DFT results

| Crystal | Case | Functional | Remark | Result |
|---|---|---|---|---|
| Si(111) slab with every first-layer Si singly terminated by H | O atom (bonded to Ru; one of 2 alike) of intact adsorbed RuO4, surface coverage 0.87 nm⁻² | HSE06 ΔSCF on r2SCAN+rVV10 geometries | its lab check passed, but had no case like this; at best metastable, as a reacted form is lower; a bond of the surface opens; less sure, as electrons probably drifted into a level that the hole pulls down | O 1s core-electron binding energy (CEBE) from the adsorbate-free substrate's vacuum level on a scale anchored to one measured line 535.01 eV |
| (101) surface of α-cristobalite SiO2 with a single-silanol density of 4.9 nm⁻² | O atom (in C7H12NOZr; bonded to H and Zr; accepting an H bond from O, donating an H bond to O) of the adsorbed product of the step O-Zr(C5H5)(NMe2)2* + H2O → O-Zr(C5H5)(NMe2)(OH)* + HNMe2 (earlier: ZrCp(NMe2)3 binds at O-H and loses NMe2 as HNMe2), surface coverage 0.61 nm⁻² | HSE06 ΔSCF on r2SCAN+rVV10 geometries | its lab check passed, but had no case like this; the product may have lower forms | O 1s core-electron binding energy (CEBE) from the adsorbate-free substrate's vacuum level on a scale anchored to one measured line 537.08 eV; O 1s BE shift from the substrate signal -0.87 eV |
| a-Al2O3 on a-InGaZnO4 | mean line of the regular O atoms inside the amorphous InGaZnO4 in a stack | r2SCAN ΔSCF on HSE06 geometries | one small model of the interface | O 1s binding energy relative to the valence band maximum of amorphous InGaZnO4, calibrated to one measured peak 528.57 eV |
| clean (0001) surface of ruthenium | O atom (bonded to C and Hf) of intact adsorbed Hf(OMe)4, surface coverage 0.99 nm⁻² | r2SCAN ΔSCF on r2SCAN+rVV10 geometries | its lab check passed, but had no case like this; the hole is probably overscreened in this small cell | O 1s core-level binding energy relative to EF (calibrated against one experimental peak) 531.32 eV |
| orthorhombic Hf0.5Zr0.5O2 capacitor with W(001) electrodes | mean line of the regular O atoms 3 to 5.5 Å from the metal in the orthorhombic Hf0.5Zr0.5O2 in a stack | r2SCAN ΔSCF | one small model of the interface; the oxide's binding energies are probably too high | O 1s core-level binding energy referenced to EF and calibrated against one experimental peak 531.12 eV |
| amorphous SiO2 film with TiN(001) top and bottom electrodes and 1.7 × 10¹⁴ cm⁻² of extra oxygen | O atom (bonded to 2 Si at 1.64 to 1.68 Å and 1 Ti at 2.49 Å; 2.4 Å into the amorphous SiO2 from the electrode's outer plane) in a stack | LAK ΔSCF on r2SCAN geometries | atoms' shifts narrowly missed their lab check; one small model of the interface; the oxide's binding energies are probably too high | O 1s core-level binding energy referenced to EF and calibrated against one experimental peak 533.58 eV |
| hydroxylated m-HfO2(-111) with terminal and bridging OH coverages of 2.3 and 2.3 nm⁻² | surface O atom (bonded to Hf, and to Hf of the adsorbate; 0.1 Å above the adsorbate-free surface's top heavy atom) beside the adsorbed product of the step (O)2HfCl2* + H2O → (O)2HfCl(OH)* + HCl (earlier: HfCl4 binds at O-H and loses Cl as HCl, then the grafted group loses Cl as HCl to another O-H), surface coverage 0.76 nm⁻² | HSE06 ΔSCF on r2SCAN+rVV10 geometries | its lab check passed, but had no case like this; the product may have lower forms | O 1s core-electron binding energy (CEBE) from the adsorbate-free substrate's vacuum level on a scale anchored to one measured line 535.09 eV; O 1s BE shift from the substrate signal -0.11 eV |
| OH-terminated amorphous InGaZnO4 (6.9 OH nm⁻²) | O atom (bonded to C; accepting an H bond from O) of intact adsorbed CO2, surface coverage 0.86 nm⁻² | r2SCAN ΔSCF on r2SCAN+rVV10 geometries | its lab check passed, but had no case like this; one small patch, and a learned potential made the glass; the surface is metastable, as it has a lower form; at best metastable, as a reacted form is lower; a bond of the surface opens | O 1s core-electron binding energy (CEBE) from the adsorbate-free substrate's vacuum level on a scale anchored to one measured line 536.15 eV; O 1s BE shift from the substrate signal 1.60 eV; initial-state contribution to the substrate-referenced oxygen 1s binding-energy shift -0.06 eV; screening component of the substrate-referenced oxygen 1s binding-energy shift 1.66 eV |
| clean (100) surface of TiN | O atom (in OH; bonded to H, and to Ti of the surface; donating an H bond to O; one of 2 alike) of reacted H2O2 (split into 2 × OH (on Ti)), surface coverage 0.86 nm⁻² | r2SCAN ΔSCF on r2SCAN+rVV10 geometries | its lab check passed, but had no case like this; other products may be lower | O 1s core-level binding energy relative to EF (calibrated against one experimental peak) 530.60 eV |
| chlorinated α-Al2O3(0001), with 5.1 terminal Cl and 5.1 bridging OH per nm² | surface O atom (bonded to 3 Al; 2.8 Å below the surface's top heavy atom; one of 14 alike) | PBEsol ΔSCF on r2SCAN+rVV10 geometries | its lab check passed, but had no case like this | O 1s core ionization energy (vacuum-level reference, calibrated using one measured peak) 537.70 eV; O 1s BE shift from the substrate signal -0.34 eV |
| clean h-La2O3(0001) surface | surface O atom (bonded to H and 3 La; donating an H bond to O; 0.4 Å above the adsorbate-free surface's top heavy atom) beside reacted MeOH (split into CH3O (on La) and H (on La and O)), surface coverage 0.83 nm⁻² | HSE06 ΔSCF on r2SCAN+rVV10 geometries | its lab check passed, but had no case like this; other products may be lower; a little less sure, as it converged slowly | O 1s core-electron binding energy (CEBE) from the adsorbate-free substrate's vacuum level on a scale anchored to one measured line 535.30 eV |
| clean (110) surface of molybdenum | O atom (in C4O4W; bonded to C) of the adsorbed product of the step W(CO)5* → W(CO)4* + CO* (earlier: W(CO)6 dissociates at its bond to CO), surface coverage 0.89 nm⁻² | RPBE ΔSCF on r2SCAN+rVV10 geometries | its lab check passed, but had no case like this; the product may have lower forms; a charge-transfer final state, so the main line may lie higher | O 1s core-level binding energy relative to EF (calibrated against one experimental peak) 532.17 eV |
| surface-hydroxylated m-ZrO2(-111) (4.5 OH_br/nm²) | surface O atom (bonded to 2 Zr, and to Zr of the adsorbate; 0.4 Å below the adsorbate-free surface's top heavy atom) beside the adsorbed product of the step (O)2Zr(C5H5)(NMe2)* + H2O → (O)2Zr(C5H5)(OH)* + HNMe2 (earlier: ZrCp(NMe2)3 binds at O-H and loses NMe2 as HNMe2, then the grafted group loses NMe2 as HNMe2 to another O-H), surface coverage 0.75 nm⁻² | PBEsol ΔSCF on r2SCAN+rVV10 geometries | its lab check passed, but had no case like this; the product may have lower forms | O 1s core-electron binding energy (CEBE) from the adsorbate-free substrate's vacuum level on a scale anchored to one measured line 534.53 eV; O 1s BE shift from the substrate signal -0.30 eV |
| monoclinic HfO2(010) between TiN(001) electrodes with 7.5 more O per nm² | O atom (bonded to 4 Hf at 2.06 to 2.38 Å; 4.5 Å into the monoclinic HfO2(010) from the electrode's outer plane) in a stack | LAK ΔSCF on r2SCAN geometries | atoms' shifts narrowly missed their lab check; one small model of the interface; the oxide's binding energies are probably too high | O 1s core-level binding energy referenced to EF and calibrated against one experimental peak 530.87 eV |
| bare CoSi2(111), ending in a Si-Co-Si trilayer | O atom (in OH; bonded to H, and to Si of the surface) of reacted EtCOOH (split into C3H5O (on Co and Si) and OH (on Si)), coverage 0.91 per nm² | PBEsol ΔSCF on r2SCAN+rVV10 geometries | its lab check passed, but had no case like this; other products may be lower | O 1s core-level binding energy relative to EF (calibrated against one experimental peak) 531.27 eV |
| amorphous Al2O3 between TaN(001) electrodes with 4.8 more O per nm² | added O atom (bonded to 4 Ta at 2.02 to 2.05 Å; 3.3 Å into the electrode from the electrode's outer plane) at interstitial O (3.3 Å into the electrode from the electrode's outer plane) in a stack | PBEsol ΔSCF on r2SCAN geometries | atoms' shifts narrowly missed their lab check; one small model of the interface; the stack has a lower, rebuilt form; includes a wider rearrangement of the stack | O 1s core-level binding energy referenced to EF and calibrated against one experimental peak 531.53 eV |
| monoclinic HfO2(001) sandwiched between Ti3AlC(001) electrodes | O atom (bonded to 1 Al at 1.87 Å and 2 Hf at 2.02 to 2.21 Å; 1.7 Å into the monoclinic HfO2(001) from the electrode's outer plane) in a stack | r2SCAN ΔSCF | atoms' shifts narrowly missed their lab check; one small model of the interface; the stack's own moments are left out; the oxide's binding energies are probably too high | O 1s core-level binding energy referenced to EF and calibrated against one experimental peak 531.03 eV |
| clean, distorted cubic TaN(100) surface | O atom (bonded to H and C, and to Ta of the surface) of intact adsorbed HCOOH, surface coverage 0.65 nm⁻² | PBEsol ΔSCF on r2SCAN+rVV10 geometries | its lab check passed, but had no case like this; the thin slab distorts; the surface is metastable, as it has a lower form; the slab is probably too thin, so it may be 0.4 eV off; at best metastable, as a reacted form is lower | O 1s core-level binding energy relative to EF (calibrated against one experimental peak) 533.54 eV |
| OH-terminated bixbyite In2O3(111) with a bridging OH density of 3.4 nm⁻² | - | r2SCAN ΔSCF on r2SCAN+rVV10 geometries | - | binding energy Eb of the 1s level of interior oxygen approximately 4 Å deep (with respect to the vacuum level, aligned to one measured peak) 533.87 eV |
| Al2O3 on Ga-terminated GaAs(001) | mean line of the regular O atoms inside the amorphous Al2O3 in a stack | r2SCAN ΔSCF on HSE06 geometries | one small model of the interface | E_VBM(GaAs) − ECL(O 1s), calibrated to one measured line 531.46 eV |
| amorphous HfO2 between TaN(001) electrodes | O atom (bonded to 3 Hf at 1.99 to 2.52 Å; 4.1 Å into the amorphous HfO2 from the electrode's outer plane) in a stack | PBEsol ΔSCF on r2SCAN geometries | atoms' shifts narrowly missed their lab check; one small model of the interface; the oxide's binding energies are probably too high | O 1s core-level binding energy referenced to EF and calibrated against one experimental peak 531.20 eV |
| clean (111) surface of iridium | O atom (bonded to C, and to Ir of the surface) of intact adsorbed HCOOH, surface coverage 0.98 nm⁻² | PBEsol ΔSCF on r2SCAN+rVV10 geometries | - | O 1s core-level binding energy relative to EF (calibrated against one experimental peak) 532.26 eV |
| monoclinic HfO2(010) between W(110) electrodes | O atom (bonded to 3 Hf at 2.04 to 2.12 Å; 4.3 Å into the monoclinic HfO2(010) from the electrode's outer plane) in a stack | PBEsol ΔSCF on r2SCAN geometries | atoms' shifts narrowly missed their lab check; one small model of the interface; the oxide's binding energies are probably too high | O 1s core-level binding energy referenced to EF and calibrated against one experimental peak 530.79 eV |
| Ge(100)-(2×1), with one OH and one H on each dimer, and every OH on the same side of the row | surface O atom (bonded to Ge, and to Hf of the adsorbate; level with the adsorbate-free surface's top heavy atom) beside the adsorbed product of the step O-H* + Hf(NMe2)4 → O-Hf(NMe2)3* + HNMe2, coverage 0.78 per nm² | HSE06 ΔSCF on r2SCAN+rVV10 geometries | its lab check passed, but had no case like this; the product may have lower forms | O 1s core-electron binding energy (CEBE) from the adsorbate-free substrate's vacuum level on a scale anchored to one measured line 534.84 eV |